At the HISS level, three-coordinated Ge defect (2 × Ge, 1 × O neighbors) near the interface of Ge(001) with Al2O3 (0.3 Å into the Ge from interface 2, the lower (001) face of Ge against Al2O3, total charge 0, reaction: Ge-H + H′2 → Ge-H′ + HH′) (remark: one path at one site in one model; not checked against measurements) shows an energy difference between final and initial states, E_f − Ei of 0.00 eV.
At the r²SCAN level, nitrogen vacancy near the interface of silicon (001) with Si3N4 (0.5 Å into the Si from interface 2, total charge +1, reaction: among the atoms of the N vacancy + H2, a step that breaks Si-Si and H-H and forms Si-H, Si-H and Si-H) (remark: one path at one site in one model; not checked against measurements) shows an energy difference between final and initial states, E_f − Ei of -1.07 eV.